Simulation summary

gaseous Ti(NEtMe)3⁻, triplet, anion of: tris(ethylmethylamido)titanium by ωB97X-D3(BJ) -> Hirshfeld charge q(Ti) 0.21 e, Hirshfeld charge on each ethylmethylamido ligand -0.40 e, Hirshfeld spin density on Ti 1.74, Hirshfeld spin population on each ethylmethylamido ligand 0.09
reaction Ir(Me-amd)(CO)2* → Ir(CO)2* + Me-amd* on Ir(111), Me-amd: N,N'-dimethylacetamidinate by rev-vdW-DF2 (remark: this method puts whole depositions too far uphill) -> reaction energy for separately adsorbed reactants and products -0.12 eV
the transition state of the gas-phase reaction WCl5 + SiH(OSiH3)3 → W(Si(OSiH3)3)Cl4 + HCl, doublet path; second reactant: a molecular model of a hydride; surface modeled: silica by ωB97X-D3(BJ) (remark: another of the model's groups binds in the highest saddle, which may lie too low) -> d(H–Cl) of the forming bond 1.36 Å, Mayer bond order (MBO) of the H–Cl bond being formed 0.70
cubic indium phosphide [F4̄3m, no. 216], V_P at the coherent (111) twin interface, rotation twin, charge state +1, relative to the same bulk site on the lower-energy side of the polar boundary by HSE06 on r2SCAN geometries (VASP) (remark: not checked against measurements; uncertain by about 0.005 eV from the potential step across the fault) -> relative energy of the site with local hexagonal stacking 1.3 Å from the fault midplane on the cation-face side -0.020 eV, E_site (cubic stacking, 2.1 Å from the fault midplane toward the anion face) -0.001 eV
In-substituted ZnO (P63mc, Zn-site dopant fraction 2.08%, dopant density 8.8×10²⁰ cm⁻³), regularly spaced neutral dopants, constrained to the pristine r2SCAN cell, no SO coupling by TASK on r2SCAN geometries (remark: not checked against measurements) -> impurity scattering potential for electrons (rms matrix element times cell volume) at q = 0.60 Å⁻¹ and 1.05 eV from the conduction band edge 140 eV Å³
substitutional In on the Mo site in freestanding 2H-MoSe₂ monolayer by r2SCAN+rVV10 + SOC (remark: such values missed their lab check) -> trap level E_t − E_v (-1/-2) 1.70 eV, trap depth E_c − E_t (-1/-2) -0.24 eV, position of the -1/-2 defect transition level relative to E_vac -3.78 eV
hydroxylated α-cristobalite SiO₂(101) (single silanols, 4.9 OH/nm²), band of the antisymmetric deformation of CH3 bonded to C (4 modes per cell) at the reacting site after the step O-H* + Hf(MeCp)2Me(OMe) → O-Hf(MeCp)2(OMe)* + CH4, 1.6 nm² per periodic cell by DFT-PBEsol (remark: such values missed their lab check in r2SCAN+rVV10; the product may have lower forms) -> harmonic vibrational frequency (intensity-weighted average) 1416 cm^-1
electron attachment to an isolated AlH(OH) molecule with dissociation into neutral AlH and the OH⁻ anion by PBE0-D3(BJ)//ωB97X-D3(BJ) (remark: not checked against measurements) -> thermodynamic threshold (T = 0 K) 2.45 eV
TiCl₄ on the bare Y₂O₃(111) surface, bixbyite structure, coverage 0.52 per nm², reacted: split into TiCl3 (on O) and Cl (on Y), 1 Ti-Cl bond opened by rev-vdW-DF2//r2SCAN+rVV10 (remark: not checked against measurements; other products may be lower) -> ΔE_ads, reactive, from the gas phase (exothermic < 0) -3.41 eV
gaseous Ni(PF3), name: (trifluorophosphine)nickel by binary-encounter-Bethe (BEB) theory on Hartree-Fock orbitals with an ωB97M-V threshold (remark: not checked against measurements; its ionization threshold is unsure; Hartree-Fock's electronic state may differ from DFT's) -> total electron-impact ionization cross section at 50 eV 7.27 Å², total electron-impact ionization cross section at 70 eV 8.49 Å², total electron-impact ionization cross section at 100 eV 9.14 Å², total electron-impact ionization cross section at 200 eV 8.66 Å², total electron-impact ionization cross section at 500 eV 6.01 Å², total electron-impact ionization cross section at 1000 eV 3.93 Å²
wz-AlN:Zn,Zr with 16.7% Zn and 16.7% Zr as percentages of all cation sites, film orientation (0001), -3% biaxial strain, single quasi-random Al₃₂Zn₈Zr₈N₄₈ supercell, mono-domain by DFT-r2SCAN (remark: not checked against measurements) -> 33 component of the piezoelectric stress tensor e 1.34 C/m², 31 component of the piezoelectric stress tensor e -0.79 C/m², 15 component of the piezoelectric stress tensor e -0.57 C/m², effective e31 of a clamped film -1.29 C/m²
gas-phase DI channel e⁻ + YCl₃(AsH₃) → 2e⁻ + YCl₂(AsH₃)⁺ + Cl by ωB97M-V//ωB97X-D3(BJ) (remark: not checked against measurements) -> thermodynamic threshold (T = 0 K) 11.33 eV
a C dangling bond (backed by three Si) near the interface of SiO2 on the polar faces of 4H-SiC, 0.8 Å into the 4H-SiC from interface 2, the C face, (000-1), of 4H-SiC against SiO2, total charge 0, reaction: C-H + HF → C-F + H2 by DFT-HSE06 (remark: one path at one site in one model; not checked against measurements) -> energy change of the reaction (products minus reactants) 2.20 eV
hexagonal LuNi₄B [P6/mmm, no. 191] by RPBE (remark: not checked against measurements) -> ρλ along the a axis at constant λ 23.5 ×10⁻¹⁶ Ω m², ρλ along the c axis at constant λ 9.43 ×10⁻¹⁶ Ω m², direction-averaged ρ₀λ product (constant mean free path approximation) 15.7 ×10⁻¹⁶ Ω m²
reaction Ta((CH3)3CN)(N(CH3)2)(NH2)* → Ta((CH3)3CN)(NH2)* + N(CH3)2* on N-terminated ε-TaN(10-11) by r2SCAN+rVV10//rev-vdW-DF2 (remark: this method puts whole depositions too far uphill) -> reaction energy for separately adsorbed reactants and products -0.01 eV
Mo(110) surface with a 1/2 ML (2×1) oxygen overlayer in threefold sites, surface O atom (bonded to 3 Mo, and to Al of the adsorbate; 0.2 Å above the adsorbate-free surface's top heavy atom; one of 2 alike) beside reacted AlMe2(OiPr) (split into C4H10AlO (on Mo and O) and CH3 (on Mo)), coverage = 0.89/nm2 by RPBE ΔSCF on r2SCAN+rVV10 geometries (remark: its lab check passed, but had no case like this; other products may be lower) -> O 1s BE (vs. E_F, one-point calibration to experiment) 530.84 eV
wurtzite BeO doped with 16.7% Mg on the cation sites, zero external stress, random alloy modelled by one Be₄₀Mg₈O₄₈ SQS by r2SCAN+rVV10 -> mass density 3.039 g/cc, effective polar phonon frequency (⊥ c) 646 cm^-1, effective polar phonon frequency along the c axis 586 cm^-1
amorphous Ga-Zn-O with Ga:Zn = 1:5, Zn atom (bonded to 4 O at 1.92 to 2.02 Å), defect-free, melt-quenched sample 2 by HSE06 on r2SCAN geometries (remark: such values missed their lab check; a learned potential made the glass) -> QCC C_Q for Zn-67 14.9 MHz
gas-phase dissociation AlCl2(Me-amd)⁻ → AlCl2⁻ + Me-amd, Me-amd: N,N'-dimethylacetamidinato by ωB97M-V//ωB97X-D3(BJ) (remark: not checked against measurements; the ion is at best metastable; a dipole-bound anion wouldn't show in this basis) -> energy of dissociation at 0 K 2.84 eV
gaseous Hmmp⁺, doublet, cation of: 1-methoxy-2-methyl-2-propanol by ωB97X-D3(BJ) -> minimum Hirshfeld group charge q(CH₃) 0.14 e, highest q_Hirshfeld among the CH₃ groups 0.25 e, Hirshfeld partial charge on the oxygen bearing no hydrogen -0.05 e, Hirshfeld charge summed over the atoms of the CH₂ moiety 0.27 e, Hirshfeld partial charge on the carbon bearing no hydrogen 0.14 e, Hirshfeld charge summed over the atoms of the OH moiety 0.11 e
CH₃C adsorbate on the Co/Si-terminated CoSi₂(110) facet by rev-vdW-DF2 (remark: this method missed its lab check) -> formation energy with CH₄(g) and H₂(g) as reference states 1.62 eV
C at the asymmetric 82° grain boundary (-1 3 -2)/(-1 0 1) in C54 TiSi2, lowest arrangement found, 4.97 solute atoms per nm², with a the shortest axis and c the longest by DFT-r2SCAN -> nearest-neighbor C-Si distance (shortest) 1.84 Å, mean net atomic charge of the C solutes from Bader analysis -2.56 e, average Voronoi volume of the C solute atoms 9.4 Å^3
a-InGaZnO₄ (cooling rate 270 K/ps), O atom (bonded to 1 In, 1 Ga and 1 Zn; 3.43 Å from the defect) at interstitial H (charge -1; as a hydroxyl; nearest metals Zn at 2.1 Å, Ga at 2.3 Å, Ga at 2.5 Å, In at 2.9 Å and In at 3.2 Å) by DFT-r2SCAN (remark: not checked against measurements; a learned potential made the glass; metals trap two of the electrons, and in HSE06 such forms are almost never as stable as charge +1; includes a lasting rearrangement of the glass; without the cell's charged background, about 0.2 eV higher per unit of positive charge; with the core hole its sign may differ) -> ΔE_B(O 1s, initial state) with respect to the pristine-film O average -0.31 eV, initial-state chemical shift of the O 1s XPS binding energy from the same atom's defect-free value -0.76 eV
CH₃C(CH₂)CH₂ adsorbate on Ru/Si-terminated RuSi(110) in the CsCl structure by optB88-vdW//rev-vdW-DF2 (remark: the same calculation in rev-vdW-DF2 missed its lab check) -> formation energy with CH₄(g) and H₂(g) as reference states 2.82 eV
process Al(Me-amd)(CH₃)₂_ad → Al(Me-amd)(CH₃)_ad + CH₃_ad on the Al/Ni-terminated NiAl(110) slab, Me-amd: N,N'-dimethylacetamidinate by harmonic transition-state theory on optB88-vdW//rev-vdW-DF2 (remark: the same calculation in rev-vdW-DF2 missed its lab check on barriers) -> log10 k_fwd (s⁻¹) at 200 °C 10.7, log10 k_fwd (s⁻¹) at 300 °C 11.1, log10 k_fwd (s⁻¹) at 400 °C 11.4, log10 of the reverse rate coefficient in s⁻¹ per surface site at 300 °C, for unit coverages of the reacting species 11.0, reactive sticking coefficient at 300 °C (log10) 0.0
atomic Ru incorporated interstitially in silicon-rich a-SiN:H ([H] = 13 at.%), charge +2, Fermi level at the gap centre, ⟨lowest-energy site⟩ averaged over the simulation cells by HSE06 on r2SCAN geometries (remark: not checked against measurements; the glass is a bond-switching model) -> solution energy relative to a free Ru atom -2.97 eV
amorphous In-Ga-Zn oxide (In:Ga:Zn = 1:3:2), O atom (bonded to 2 Ga and 1 Zn; 3.00 Å from the defect) at interstitial H (charge -1; as H on metal; nearest metals In at 1.8 Å, Zn at 2.2 Å, Zn at 2.9 Å, Zn at 2.9 Å and Ga at 3.1 Å) by DFT-r2SCAN (remark: not checked against measurements; a learned potential made the glass; usually not the lowest form at this charge; includes a lasting rearrangement of the glass; without the cell's charged background, about 0.2 eV higher per unit of positive charge; with the core hole its sign may differ) -> ΔE_B(O 1s, initial state) with respect to the pristine-film O average 0.49 eV, initial-state chemical shift of the O 1s XPS binding energy from the same atom's defect-free value -0.16 eV
an O vacancy in amorphous In-Ga-Zn oxide (In:Ga:Zn = 2:1:2), mean over samples by DD-PBE0 (remark: a learned potential made the glass; not checked against measurements) -> long-range E_m from the lowest-energy site in the +2 charge state 1.44 eV
SiO₂/Si₀.₇₅Ge₀.₂₅(110) strained to Si, O atom (bonded to 1 H at 0.96 Å and 1 Si at 1.61 Å with an angle of 123°; 5.7 Å into the amorphous SiO2 from the interface) in a stack by HSE06 ΔSCF (remark: atoms' shifts narrowly missed their lab check; one small model of the interface) -> ΔE_B(O 1s) referenced to the average line position inside the a-SiO₂ layer 0.31 eV
MeSH adsorbed on bare NiSi(010), in the setting Pnma, whose b is the shortest axis, adsorbed without dissociation, 0.89/nm² by vdW-DF2 (remark: not checked against measurements; the thin slab distorts; the surface is metastable, as it has a lower form; at best metastable, as a reacted form is lower in r2SCAN+rVV10) -> E_ad (negative values indicate attraction to the surface) -0.52 eV
β-gallium oxide [C2/m, no. 12], point defect P_O, P off-center from the threefold O site adjoining two tetrahedrally coordinated Ga, charge state +1, at 1×10²⁰ defects cm⁻³, excluding scattering by free carriers by PBEsol (partly with r2SCAN force constants) + T-matrix and Boltzmann transport (remark: the same calculation in r2SCAN missed its lab check on dopants that give free carriers) -> mean phonon-defect scattering rate at 1.5 THz (mass perturbation only) 0.020 ns⁻¹, mean phonon-defect scattering rate at 2 THz (mass perturbation only) 0.079 ns⁻¹, mean phonon-defect scattering rate at 3 THz (mass perturbation only) 0.53 ns⁻¹, mean phonon-defect scattering rate at 4 THz (mass perturbation only) 2.2 ns⁻¹, mean phonon-defect scattering rate at 6 THz (mass perturbation only) 15 ns⁻¹
Pca2₁ HfO₂ with 3.12% La on cation sites and 1.56% F on anion sites, cell relaxed to zero stress, single Hf₃₁LaO₆₃F SQS, all units switched together via the tetragonal structure by HSE06 on r2SCAN+rVV10 geometries (remark: the tetragonal structure is distorted) -> calculated energy gap (at the transition state) 6.29 eV